The reaction Hf-O + NH3 → Hf-NH2 + H-O of one molecule with one Hf-O bond in La2Hf2O7 glass (at one 1.99 Å bond picked for a low product, with the attacked Hf bonded to 5 O, and the leaving O to 2 Hf and 2 La at angles of 95°, 124° and 127° to the bond, in the product) was studied in r2SCAN+rVV10 (remark: a learned potential made the glass; other bonds change too; the attacked bond doesn't fully break), where its internuclear distance r between the attacked hafnium and the leaving oxygen equals 2.17 Å, its distance from the molecule-derived N to the attacked Hf site equals 2.20 Å, its interatomic distance between the reacting molecule's N and the migrating H equals 3.55 Å and its distance between the leaving-group oxygen and the transferring hydrogen equals 1.04 Å.